Simulation summary

trigonal cesium strontium thallium chloride CsSrTlCl$_{6}$ in P312; HSE12; computed band gap 4.22 eV
trigonal ordered MgSe$_{0.5}$Te$_{0.5}$ in P3m1, +6.75% shear strain between [0001] and [1-100]; AM05; strain energy E$_{s}$ 4.902 meV per atom; shear stress component 0.770 GPa